{"formula": "TaWO5", "sg": "C2/c, No. 15", "xc": "r²SCAN+U", "average Bader volume per Ta atom [Å³]": 9.1, "average Bader volume per W atom [Å³]": 10.1, "average Bader volume per O atom [Å³]": 13.2}